Calculated properties

SrSnO3(010)/orthorhombic BaTiO3(100) interface
functional: r2SCAN+rVV10 with HSE06 band edges
valence-band edge of SrSnO3 above that of BaTiO3: -0.413 eV
conduction-band edge of SrSnO3 above that of BaTiO3: -0.354 eV

P63/mmc TaS2(0001) on P63/mmc Ti2InN(0001), fit 3
functional: r2SCAN+rVV10
work of separation W_sep: 3.43 J/m²
shortest nearest-neighbour distance across the interface: 2.34 angstrom
contact potential difference Φ(TaS2) − Φ(Ti2InN): 1.15 eV

Ni(001) on Zr-terminated CaZrO3(010)
functional: r2SCAN+rVV10
remark: this method failed a lab check: a work of adhesion's change between two substrates
work of separation W_sep: 1.87 J/m²
interfacial work of adhesion (bounded above by 2γ of the metal): 1.87 J/m²
contact angle (CA): 111 degrees

I-4 Zr3Te(110) on Fm-3m Rb2O(110)
functional: r2SCAN+rVV10
shortest nearest-neighbour distance across the interface: 1.93 angstrom
dipole potential step across the interface: 2.61 eV

film of FeSi(100) on MgTe(10-10)
functional: r2SCAN+rVV10
work of separation W_sep: 1.10 J/m²
shortest nearest-neighbour distance across the interface: 2.56 angstrom
dipole potential step across the interface: -0.496 eV

P-3m1 ZrTe2(0001) on Fm-3m Co2FeAl(111)
functional: r2SCAN+rVV10
work of separation W_sep: 2.15 J/m²
shortest nearest-neighbour distance across the interface: 2.53 angstrom
contact potential difference Φ(ZrTe2) − Φ(Co2FeAl): 0.975 eV

MgBr2(0001)/Ca2AsI(0001) interface
functional: r2SCAN+rVV10 with HSE06 band edges
valence-band edge of MgBr2 above that of Ca2AsI: -2.74 eV
conduction-band edge of MgBr2 above that of Ca2AsI: 0.612 eV

film of InP(100) on In4Se3(010)
functional: r2SCAN+rVV10
work of separation W_sep: 0.387 J/m²
shortest nearest-neighbour distance across the interface: 2.70 angstrom
dipole potential step across the interface: -0.121 eV

Sb on BeTe(001)
functional: r²SCAN
energy per unit interface area: 0.706 J/m²

Fm-3m Ca(100) on Fm-3m HoAs(100)
functional: r2SCAN+rVV10
work of separation W_sep: 1.14 J/m²
shortest nearest-neighbour distance across the interface: 2.89 angstrom
contact potential difference Φ(Ca) − Φ(HoAs): -1.20 eV

monoclinic HfO2(11-1)/P(010) interface
functional: r2SCAN+rVV10 with HSE06 band edges
valence-band edge of HfO2 above that of P: -3.24 eV
conduction-band edge of HfO2 above that of P: 2.03 eV

ZnSiTeO6 (space group P312), partner: Ag(001)
functional: r2SCAN+rVV10
Wad on Ag(001) (r²SCAN+rVV10): 1.08 J/m²
wetting ratio with the silver (001) surface calculated using r2SCAN with the rVV10 van der Waals correction: 0.42
excess energy per unit area of the interface with silver (001) at the r²SCAN+rVV10 level: 1.13 J/m²

film of NaCl(110) on CaPtF6(01-12)
functional: r2SCAN+rVV10
work of separation W_sep: 0.677 J/m²
shortest nearest-neighbour distance across the interface: 2.10 angstrom
dipole potential step across the interface: -0.863 eV

NiSiTa3W (space group Cmm2)
functional: PBEsol
modulus of rigidity: 142 GPa
E-modulus: 359 GPa

Fe5Co4B2 (space group I41/amd)
functional: r²SCAN
misfit strain for the best simple symmetry-preserving match to GaAs(001): 1.2 %

BaN2Th (space group P63/mmc)
functional: HSE06
theoretical energy band gap: 1.25 eV

Pm-3m FeCo(110) on Pm-3m NiAl(110)
functional: r2SCAN+rVV10
work of separation W_sep: 4.69 J/m²
shortest nearest-neighbour distance across the interface: 2.47 angstrom
contact potential difference Φ(FeCo) − Φ(NiAl): 0.0993 eV

Hf6O16ThZr (space group P-42m)
functional: G0W0 with spin-orbit coupling
theoretical energy band gap: 6.61 eV

film of AlF3(01-12) on SnO2(100), coincidence cell 2
functional: r2SCAN+rVV10
work of separation W_sep: 1.41 J/m²
shortest nearest-neighbour distance across the interface: 1.93 angstrom
dipole potential step across the interface: 2.01 eV

film of InSb(100) on LiI(100)
functional: r2SCAN+rVV10
work of separation W_sep: 0.215 J/m²
shortest nearest-neighbour distance across the interface: 3.04 angstrom
dipole potential step across the interface: 0.513 eV

In0.5Al0.5As/In0.0625Al0.9375As on a (001) InP substrate
functional: HSE06 with spin–orbit coupling
conduction-band edge of In0.0625Al0.9375As above that of In0.5Al0.5As: 0.156 eV
valence-band edge of In0.5Al0.5As above that of In0.0625Al0.9375As: 0.0740 eV
theoretical Eg(In0.5Al0.5As): 1.43 eV
theoretical Eg(In0.0625Al0.9375As): 1.66 eV

N2Nb3 (space group R-3c)
functional: r2SCAN+rVV10
K0: 293 GPa

TiRhAs (space group Pnma), (210) surface
functional: r²SCAN
WF: 4.37 eV

film of LiCl(100) on AuBr(001)
functional: r2SCAN+rVV10
work of separation W_sep: 0.166 J/m²
shortest nearest-neighbour distance across the interface: 3.35 angstrom
dipole potential step across the interface: 0.0614 eV